rev-vdW-DF2 run on AbC/BcA-stacked PtSSe over PtS2 (S, Pt and Se planes from the bottom up), stacking written from the bottom layer up, anion sites capitalized, lattice mismatch fully accommodated by strain (remark: not checked against measurements; sensitive to the choice of valence shells) finished: total energy relative to the AbC AbC-stacked bilayer = 65.78 meV per unit cell, interlayer spacing d (between the facing atomic planes) = 2.967 Å
HSE06-D3(BJ) on r2SCAN+rVV10 geometries run on a parallel bilayer of CdI2-type ZnCl2 in AbC CaB stacking, sites lettered from the bottom, anions in capitals (remark: not checked against measurements; sensitive to the layer spacing, which this method didn't relax) finished: total energy relative to the AbC AbC-stacked bilayer = 51.20 meV per unit cell
optB86b-vdW run on vertically stacked bilayer of SnSSe over HfSe2 (SnSSe ordered S-Sn-Se from below) at the midway point between AbC AbC and AbC BcA stacking, stacking written from the bottom layer up, anion sites capitalized, lattice mismatch fully accommodated by strain (remark: not checked against measurements; sensitive to the choice of valence shells) finished: total energy relative to the AbC AbC-stacked bilayer = 28.54 meV per unit cell, interlayer spacing d (between the facing atomic planes) = 3.111 Å
rev-vdW-DF2 run on parallel-stacked MgBr2 on top of ZrSe2 with AbC CaB stacking, stacking written from the bottom layer up, anion sites capitalized, lattice mismatch fully accommodated by strain (remark: not checked against measurements; sensitive to the choice of valence shells) finished: total energy relative to the AbC AbC-stacked bilayer = 64.83 meV per unit cell, interlayer spacing d (between the facing atomic planes) = 3.738 Å
rev-vdW-DF2 run on parallel bilayer of CdI2-type ZnBr2 on PtSe2, strained to a common lattice, AbC BcA stacked, stacking written from the bottom layer up, anion sites capitalized, lattice mismatch fully accommodated by strain (remark: not checked against measurements; sensitive to the choice of valence shells) finished: total energy relative to the AbC AbC-stacked bilayer = -0.98 meV per unit cell, interlayer spacing d (between the facing atomic planes) = 3.158 Å
rev-vdW-DF2 run on a bilayer of SnSSe (S-Sn-Se from the bottom) on PtSe2 in AbC BcA stacking, sites lettered from the bottom, anions in capitals, strained to a common lattice (remark: not checked against measurements; sensitive to the choice of valence shells) finished: total energy relative to the AbC AbC-stacked bilayer = 13.94 meV per unit cell, interlayer spacing d (between the facing atomic planes) = 2.879 Å
r2SCAN+rVV10 run on AbC/BcA-stacked SnSSe over SnS2 (S, Sn and Se planes from the bottom up), stacking written from the bottom layer up, anion sites capitalized, lattice mismatch fully accommodated by strain (remark: not checked against measurements) finished: total energy relative to the AbC AbC-stacked bilayer = 9.90 meV per unit cell, interlayer spacing d (between the facing atomic planes) = 3.109 Å, electrostatic potential difference (vacuum above minus vacuum below) = 303.0 mV, in-plane rigid-layer mode frequency = 15.9 cm-1, interlayer breathing mode of rigid layers = 30.0 cm-1, areal density of electrons transferred from the bottom to the top layer = 0.02 ×10¹² cm⁻²